crystal	symmetry	case	theory	remark	result	measured
Ca₃Mg₄La	P4/mmm	-	r2SCAN-L	-	density of states within about 0.4 eV of the Fermi level 0.942 states/eV per atom	-
NaCaCoH₆	F4̄3m	(1 1 0) slab, 7.3 Å thick film	HSEsol	-	theoretical band gap 4.2 eV	-
α-PbO2-type SnO2	Pbcn	Lu substituting for Sn, 25% Lu	DFT (r2SCAN)	-	net spin moment of the cell 1 μB; largest spin moment on one atom 0.248 μB	-
Y₃Pt₁₂Ga	P4/mmm	-	DFT-PBEsol	-	density of states within about 0.4 eV of the Fermi level 0.614 states/eV per atom	-
TiTaWRu	P4mm	-	hybrid DFT (HSE06)	-	density of states within about 0.2 eV of the Fermi level 0.426 states/eV per atom; mean Fermi velocity 5.844 10⁵ m/s	-
Ti₃MoCo₂Si₃	Amm2	(0 1 0) slab, 10.7 Å thick film	r2SCAN+rVV10	-	density of states within about 0.2 eV of the Fermi level 0.725 states/eV per atom	-
YPt₃As	I4mm	(1 0 0) slab, 8.0 Å thick film	DFT (LDA)	doubtful: it includes the strain energy of another functional's geometry	surface energy 1.7 J/m²	-
CdZn₃Se₃Te	P3m1	(112̄0) slab, 8.2 Å thick film	DFT-PBEsol	-	electron affinity 3.8 eV	-
Ta2W2Ru	I4/mmm	neutral W vacancy, 25-atom cell	DFT (LDA)	-	density of states within about 0.4 eV of the Fermi level 0.668 states/eV per atom	-
CoPt3Cu3	R3m	(11-20) surface, 6.6 Å film	DFT-PBEsol	-	work function 4.9 eV	-
VNiSi	P3m1	-	DFT (r2SCAN)	-	density of states within about 0.4 eV of the Fermi level 0.571 states/eV per atom; spin polarisation near the Fermi level 3.68 %; largest spin moment on one atom 1.025 μB	-
CdGeAsP	I2₁2₁2₁	-	DFT-PBEsol	-	volume 24 Å³ per atom	-
A15 V₃Pt	Pm3̄n	W_{Pt}, site fraction 1/8	r2SCAN+rVV10	-	substitution energy 1.2 eV	-
Pt₇In₃	P1̄	Au_{Pt} (site 1 of 4), site fraction 1/21	hybrid DFT (HSE06)	-	density of states within about 0.4 eV of the Fermi level 0.353 states/eV per atom	-
Co6BSi2	P-62m	-	DFT (r2SCAN)	-	lattice constant a 6.233 Å; lattice constant c 2.672 Å	-
Hf₃ZrTi₂N₆	P4/mmm	-	rMS-RPBEl	-	density of states within about 0.4 eV of the Fermi level 0.381 states/eV per atom	-
SrY₃Zn₄	P4/mmm	neutral Sr_{Y} (site 1 of 3), 32-site supercell	HSE03	-	density of states within about 0.4 eV of the Fermi level 0.636 states/eV per atom	-
VIr₂Al₈	Immm	(0 0 1) slab, 16.6 Å thick film	TM	-	theoretical band gap 0.0 eV	-
LaF₃	P6₃/mmc	-	hybrid DFT (HSE06)	-	lattice constant a 4.163 Å; lattice constant c 7.348 Å; density 5.900 g/cm³; mean distance to the nearest neighbour 2.411 Å; mean distance from F to its 9 nearest neighbours 2.631 Å	a = 4.148, c = 7.354 Å (tysonite, hexagonal); LaF3 (P-3c1): density 5.9 g/cm³ (293 K)
BaMg₂Au₄Zn	R3̄m	-	r2SCAN+rVV10	-	density of states within about 0.4 eV of the Fermi level 0.364 states/eV per atom	-
Hf₂ZrCo	Cmc2₁	-	hybrid DFT (HSE06)	-	volume 20 Å³ per atom	-
ScIn3GaN5	Imm2	(100) surface, 6.9 Å film	DFT-PBEsol	doubtful: the cells may differ in a second way, such as a distortion that only some of them made, so their differences needn't come from the stated change	surface energy 1.4 J/m²	-
VCr₂Mn	I4/mmm	(1 0 0) slab, 10.0 Å thick film	r2SCAN-L	-	work function 4.8 eV	-
ScGa₂CrO₆	R3	-	PET-OMat-S (machine-learned potential)	-	shear modulus (Hill average) 80.90 GPa; Young's modulus (Hill average) 211.2 GPa; elastic constant C11 318.2 GPa; elastic constant C12 148.9 GPa; elastic constant C13 113.2 GPa; elastic constant C33 259.7 GPa	-